Computed values

Formula & Symmetry & System & Method & Remark & Result \\
\hline
amorphous SiO2 with 4.1 OH per nm² & - & loss peak (mostly the symmetric C-H stretch of CH2 bonded to two C) in the infrared difference spectrum (after less before, reacting groups only, field normal to the surface, 20 cm-1 line width) of the step O-H* + O-Ru(EtCp)* → (O)2Ru* + EtCpH (earlier: Ru(EtCp)(dmpd) binds at O-H and loses dmpd as Hdmpd; dmpd = 2,4-dimethylpentadienyl), 1.5 nm² cell & r2SCAN+rVV10 & such values missed their lab check in r2SCAN+rVV10; one small patch, and a learned potential made the glass; the product may have lower forms & harmonic wavenumber 2989 cm-1 \\
p(2×2)-O on Ru(0001) at a quarter monolayer in hcp hollows & - & band of the C-H stretch of CH3 bonded to three Ru (the higher in wavenumber of 2 such; one mode per cell) at the reacting site after the step AlMe3 → AlMe2* + Me*, 1.0 nm² cell & DFT (PBEsol) & such values missed their lab check in r2SCAN+rVV10; the product may have lower forms & harmonic wavenumber 2899 cm-1 \\
Si(110) surface with all other sites capped by H & - & band of the bend of SiH bonded to three Si (4 modes per cell) beside the reacting site before the step SiHCl3(g) → SiHCl2* + Cl* (at two bonded surface atoms (bare Ge and bare Ge)), 1.3 nm² cell & rev-vdW-DF2 & - & harmonic wavenumber (intensity-weighted mean) 600 cm-1 \\
bixbyite yttrium oxide & - & substitutional N on the O site complexed with substitutional Ge on the Y site, charge -2, C1 symmetry, local vibrational mode: the only one, mainly a stretch of Ge-N & HSE06 at r2SCAN's lattice & its lab check passed, but had no case like this & harmonic wavenumber 709 cm-1 \\
β-Si3N4(0001) with 6.0 NH2/nm² and 6.0 NH/nm² & - & band of the antisymmetric N-H stretch of weakly hydrogen-bonded NH2 bonded to Hf and Si (the higher in wavenumber of 2 such; one mode per cell) at the reacting site after the step N-H* + N-HfCl3* → (N)2HfCl2* + HCl (earlier: HfCl4 binds at N-H and loses Cl as HCl), 1.5 nm² cell & rev-vdW-DF2 & such values missed their lab check in r2SCAN+rVV10; the product may have lower forms & harmonic wavenumber 3434 cm-1 \\
bare Ir(111) & - & band of the skeletal bend at CH bonded to two C and Pt (mixed with the skeletal bend at Pt bonded to eight C; bend of CH bonded to two C and Pt; one mode per cell) at the reacting site after the step Pt(MeCp)Me3 → C9H15Pt* + H* (Pt(MeCp)Me3 dissociates at a C-H bond of the ring's methyl), 1.0 nm² cell & DFT (PBEsol) & such values missed their lab check in r2SCAN+rVV10; the product may have lower forms & harmonic wavenumber 786 cm-1 \\
CuAu-I ordered InGaAs2 & P-4m2 & Si on Ga's site next to Zn on Ga's site, In and Ga in alternate (001) planes (the real alloy is mostly random), charge 0, Cs symmetry, local vibrational mode: the highest of 3 & r2SCAN meta-GGA & - & harmonic wavenumber 366 cm-1; harmonic wavenumber (64-site cell, one k-point) 367 cm-1; harmonic wavenumber (³⁰Si in place of ²⁸Si at the defect's Si) 356 cm-1 \\
alpha-Al2O3 & R-3c & C on Al's site next to Si on Al's site, charge -1, C1 symmetry, local vibrational mode: the 5th highest of 5, mostly of atoms other than the defect's C and Si & r2SCAN meta-GGA & its lab check passed, but had no case like this; may lie within the host's longitudinal optical band & harmonic wavenumber 911 cm-1; harmonic wavenumber (¹³C in place of ¹²C at the defect's C) 910 cm-1; harmonic wavenumber (³⁰Si in place of ²⁸Si at the defect's Si) 910 cm-1 \\